hybrid DFT (HSE06) run on tantalum(IV) oxide(010) surface in P2₁/c, slab thickness = 9.6 Å finished: mean nearest-neighbour distance = 1.921 Å, slab thickness between the outermost nuclei = 9.432 Å, closest atom–atom distance = 1.834 Å
DFT (r2SCAN) run on Ca₆Pt₅Ag(010) surface in Cmmm, slab thickness = 22.0 Å finished: mean nearest-neighbour distance = 2.958 Å, slab thickness between the outermost nuclei = 20.02 Å, closest atom–atom distance = 2.854 Å